NiPt2Ge4(11-20) surface in #166 (film thickness 7.8 Å) was studied in r2SCAN meta-GGA, where its work function equals 4.77 eV.
The (11-20) surface of Rb2LiIrH6 in P-3m1 (8.9 Å film) was studied in HSE06 hybrid DFT, where its ionization potential equals 4.97 eV.
A neutral Zr vacancy in HfZrMoRh in F-43m (32-atom cell, from the pure elements) was studied in SCAN+rVV10 (remark: doubtful: it includes the strain energy of another functional's geometry), where its formation energy equals 5.37 eV.
Within GGA-PBEsol, SrCsSbBr6 in #149 is found to have a lowest optical phonon at the zone centre (negative if imaginary) of 11.43 cm⁻¹, a mean electronic relative permittivity of 3.204, a long-wavelength refractive index (mean over directions) of 1.790 and a birefringence (extraordinary less ordinary index) of -0.118.
Within MGGAC, ZnBaSe2 in #84 is found to have a mean electron effective mass of 0.39 electron masses.
Within HSE06 hybrid DFT, the (101) surface of In2AsSb in P4/nmm (8.5 Å film) is found to have a density of states within about 0.2 eV of the Fermi level of 0.313 states/eV per atom.
Within HSE06 hybrid DFT, a Cl substitutional on Se (Cl_Se) (site 1 of 2) in Cu3PSSe3 in #8 (1 of 12 replaced) is found to have a theoretical widest gap near the Fermi level of 0.858 eV and a theoretical gap between filled and empty levels of 0.000 eV.
Within HSE06 hybrid DFT, the (110) surface of Ni5Ge in Cmme (8.1 Å film) is found to have a density of states within about 0.2 eV of the Fermi level of 0.264 states/eV per atom, a spin polarisation near the Fermi level of -0.28 % and a largest spin moment on one atom of 0.961 μB.
Within DFT-LDA, TiHf2Se3Te3 in #156 (remark: doubtful) is found to have a density of states within about 0.4 eV of the Fermi level of 0.307 states/eV per atom.
IrRuCaSi2 in #119 was studied in GGA-PBEsol, where its formation energy equals -0.87 eV per atom.
Within PBEsol+DMFT, the (001) surface of Co2PtNi2 in C2/m (8.1 Å film) is found to have a largest lasting moment of a d shell in the paramagnet of 1.854 μB and a largest instantaneous moment of a d shell of 1.971 μB.
Within r2SCAN+D3(BJ), an atomically thin sheet of GaInSSe2 in #160 (number of layers: 1) is found to have a theoretical band gap of 0.90 eV.
Within HSE06 hybrid DFT, a neutral interstitial He atom (He_i) in Pt4Sr2Si3 in #5 (36-site supercell) is found to have a density of states within about 0.4 eV of the Fermi level of 0.399 states/eV per atom.
A Ga substitutional on Si (Ga_Si) (site 2 of 2) in Ti2Si2MoC5 in #160 (1 of 8 replaced) was studied in r2SCAN meta-GGA, where its lattice constant a equals 3.202 Å, its lattice constant c equals 40.70 Å, its mean distance from the doped site to its 4 nearest neighbours equals 2.056 Å and its change in volume per atom equals 0.934 %.
Within HSE06 hybrid DFT, a Zr substitutional on Bi (Zr_Bi) in trirutile-type Bi2MgO6 (1 of 8 replaced) is found to have a theoretical widest gap near the Fermi level of 1.392 eV and a theoretical gap between filled and empty levels of 0.000 eV. In experiments on undoped Bi2MgO6 (P42/mnm), the optical gap is 1.61 eV (diffuse reflectance).
Within HSE06 hybrid DFT, BiInAu2 in #187 (remark: doubtful) is found to have an energy of mixing from AuBi and AuIn in the P63/mmc structure of 4.618 meV/atom.